{"compound": "SnBi6Sb2Se", "space_group": "Imm2", "method": "r²SCAN+rVV10", "shear modulus [GPa]": 19, "Young's modulus [GPa]": 48}
{"compound": "Ta4ZnGaC", "space_group": "F-43m", "method": "r²SCAN", "shear modulus [GPa]": 125, "Young's modulus [GPa]": 317}
{"compound": "TiNbC2", "space_group": "R-3m", "method": "r²SCAN", "shear modulus [GPa]": 210, "Young's modulus [GPa]": 507}
{"compound": "Na3Sc4NbO6N2", "space_group": "R-3m", "method": "r²SCAN+rVV10", "shear modulus [GPa]": 96, "Young's modulus [GPa]": 235}
{"compound": "HfZrAl5Si", "space_group": "Pmm2", "method": "r²SCAN", "shear modulus [GPa]": 101, "Young's modulus [GPa]": 235}
{"compound": "Dy2Au2In", "space_group": "P4/mbm", "method": "r²SCAN", "shear modulus [GPa]": 36, "Young's modulus [GPa]": 95}
{"compound": "Sc3InO6", "space_group": "Ia-3", "method": "r²SCAN", "shear modulus [GPa]": 77, "Young's modulus [GPa]": 201}
{"compound": "Hg3V2O6", "space_group": "C2/m", "method": "r²SCAN", "shear modulus [GPa]": 12, "Young's modulus [GPa]": 32}
{"compound": "VCrAlB2", "space_group": "Cmcm", "method": "r²SCAN", "shear modulus [GPa]": 169, "Young's modulus [GPa]": 393}
{"compound": "Mg2Ta3In3Bi7", "space_group": "P4/nmm", "method": "r²SCAN", "shear modulus [GPa]": 11, "Young's modulus [GPa]": 29}
{"compound": "NaPbPt6O8", "space_group": "Pm-3", "method": "GGA-PBEsol", "shear modulus [GPa]": 62, "Young's modulus [GPa]": 168}
{"compound": "Li6TaTe3SeI3", "space_group": "R3", "method": "r²SCAN", "shear modulus [GPa]": 7, "Young's modulus [GPa]": 18}
{"compound": "BaPd3Hf4O12", "space_group": "Im-3", "method": "r²SCAN+rVV10", "shear modulus [GPa]": 100, "Young's modulus [GPa]": 261}
{"compound": "La4Ti2W7O27", "space_group": "P321", "method": "r²SCAN", "shear modulus [GPa]": 103, "Young's modulus [GPa]": 268}
{"compound": "Co20Si3B6", "space_group": "Fm-3m", "method": "r²SCAN", "shear modulus [GPa]": 109, "Young's modulus [GPa]": 284}
{"compound": "ordered MgSnAs1.5P0.5", "space_group": "C2", "method": "r²SCAN+rVV10", "shear modulus [GPa]": 26, "Young's modulus [GPa]": 67}
{"compound": "ZnPt3O7", "space_group": "R-3", "method": "r²SCAN", "shear modulus [GPa]": 50, "Young's modulus [GPa]": 130}
{"compound": "Ta3N4", "space_group": "I4/mmm", "method": "r²SCAN+rVV10", "shear modulus [GPa]": 202, "Young's modulus [GPa]": 503}
{"compound": "Cs2AgSbTe4", "space_group": "Fddd", "method": "r²SCAN+rVV10", "shear modulus [GPa]": 6, "Young's modulus [GPa]": 15}
{"compound": "GaAl3", "space_group": "P63/mmc", "method": "r²SCAN", "shear modulus [GPa]": 23, "Young's modulus [GPa]": 62}
{"compound": "Mg6Si4C4O7", "space_group": "P-3m1", "method": "r²SCAN", "shear modulus [GPa]": 149, "Young's modulus [GPa]": 354}
{"compound": "Lu2O2Se", "space_group": "P63/mmc", "method": "r²SCAN+rVV10", "shear modulus [GPa]": 72, "Young's modulus [GPa]": 183}
{"compound": "ThPt4Si", "space_group": "P6/mmm", "method": "GGA-PBEsol", "shear modulus [GPa]": 76, "Young's modulus [GPa]": 203}
{"compound": "Zn4InO5(NO3)", "space_group": "P2_1", "method": "r²SCAN+rVV10", "shear modulus [GPa]": 22, "Young's modulus [GPa]": 57}